At the GLLB-SC level, RbPbRhF6 [F-43m] (at 4 GPa) (remark: doubtful: the differences between the cells may be largely numerical noise or rounding) shows a mean electron effective mass of 1.65 m_e.

At the r²SCAN+D3(BJ) level, ZrS2 [P63mc] (+1% biaxial strain in the (0001) plane) shows a mean electron effective mass of 0.74 m_e.